DFT-PBE gives the (110) surface of 3C-SiC (F-43m) (10.8 Å film, hydrogen-capped) a surface energy relative to the bulk and H2 molecules of -0.093 J/m².
rSCAN gives a (110)-oriented silicon surface (Ia$\bar{3}$, no. 206) (H-capped slab of thickness 4.7 Å) (remark: doubtful: it includes the strain energy of another functional's geometry) a surface energy relative to the bulk and H2 molecules of -0.033 J/m².
MACE-MPA-0 (machine-learned potential) gives a (11$\bar{2}$0)-oriented SnSi$_{3}$ surface (P3m1, no. 156) (H-capped slab of thickness 8.0 Å) a surface energy relative to the bulk and H2 molecules of 0.064 J/m².
PET-OMAD-S (machine-learned potential) predicts that the (111) facet of diamond (carbon) (H-capped slab of thickness 12.3 Å) has a surface energy relative to the bulk and H2 molecules of -0.911 J/m².
DFT-PBE predicts that a (110)-oriented zinc-blende SiGe surface (F$\bar{4}$3m, no. 216) (H-capped slab of thickness 15.7 Å) (remark: doubtful: it includes the strain energy of another functional's geometry) has a surface energy relative to the bulk and H2 molecules of 0.268 J/m².
DFT-PBEsol predicts that a (100)-oriented Si$_{3}$CGe$_{2}$ surface (I$\bar{4}$m2, no. 119) (H-capped slab of thickness 3.7 Å) has a surface energy relative to the bulk and H2 molecules of -0.092 J/m².
SevenNet-0 (machine-learned potential) predicts that a (001)-oriented germanium surface (H-capped slab of thickness 14.4 Å) has a surface energy relative to the bulk and H2 molecules of 0.371 J/m².
DFT-PBEsol predicts that a (0001)-oriented SiSn surface (P$\bar{6}$m2, no. 187) (H-capped slab of thickness 7.0 Å) (remark: doubtful: it includes the strain energy of another functional's geometry) has a surface energy relative to the bulk and H2 molecules of 0.398 J/m².